Formula	Symmetry	System	Theory	Remark	Marcus barrier for conduction-band electron capture by the 0 charge state [eV]
monoclinic hafnia	P2_1/c	point defect Nb(Hf), net spin 1 μB at charge 0 and 2 μB at charge -1	r2SCAN	such barriers missed their lab check, and real ones can be far lower	0.00